Calculated properties

Mg4CoFe10O20 (I41/a, No. 88) by HSE06 => computed band gap 2.68 eV